First-principles data

r2SCAN run on K4MgP14 (space group P1, #1) finished: density ρ = 1.92 g/cm^3, energy above the lowest-energy combination of other phases = 36 meV/atom, cohesion energy = 3.20 eV atom⁻¹
r2SCAN run on Zn2Si2As3P (space group C2, #5) finished: density ρ = 4.42 g/cm^3, energy above the lowest-energy combination of other phases = 3 meV/atom, cohesion energy = 3.33 eV atom⁻¹
r2SCAN run on MgCu4Sn (space group F-43m, #216) finished: density ρ = 7.73 g/cm^3, energy above the lowest-energy combination of other phases = -23 meV/atom, cohesion energy = 3.54 eV atom⁻¹, D(E_F) = 0.14 per eV per atom
r2SCAN run on NiZnGa (space group Cmcm) finished: density ρ = 8.40 g/cm^3, cohesion energy = 3.16 eV atom⁻¹, D(E_F) = 0.366 per eV per atom